crystal  space group  system  theory  remark  result
Ba2Ag  I4/mmm  (101) surface, 11.7 Å film  GGA-PBEsol  -  surface energy σ 0.58 J m-2
RhCu3Al6  #156  -  r²SCAN+SOC  -  mean density of states in a window of roughly ±0.4 eV centred on E_F 0.177 states/eV per atom
ordered Cd0.5Zn0.5S  #31  -  r²SCAN  -  ΔH_f -0.89 eV atom⁻¹
NbSn2S6  R-3  sheet, 1 layer  rVV10  -  cleavage energy E_cl 0.36 J m-2
Sc4Zr5  #139  -  GGA-PBEsol  -  mean atomic volume 22.6 Å^3/atom
Bi2STeCl2  #156  -  GAM  doubtful  average ε_∞ 7.590; orientationally averaged refractive index in the long-wavelength limit 2.755
AgInSe2  #166  zinc substitutional on silver (Zn_Ag), 1 of 7 replaced  HSE  -  mean density of states in a window of roughly ±0.4 eV centred on E_F 0.075 states/eV per atom
RhCo2Ni  #99  neutral antisite rhodium on the cobalt sublattice (Rh_Co) (next to 8 Co and 4 Ni), 32-atom supercell, referenced to the pure elements  r²SCAN  -  formation enthalpy 0.00 eV
Nb3Mn8Si  P3m1  neutral Nb vacancy (next to 12 Mn, 3 Nb and 1 Si), 36-atom cell, from the pure elements  r²SCAN  doubtful  formation enthalpy 3.66 eV
Th2NAsO  #10  -  GGA-PBEsol  -  calculated band gap E_g 0.57 eV
PdN2O6  #14  2D form, 2L  rVV10  -  ionization energy 7.13 eV
Sc2C(11-20)  #164  8.2 Å thick film  HSEsol  doubtful: it includes the strain energy of another functional's geometry  surface energy σ 1.80 J m-2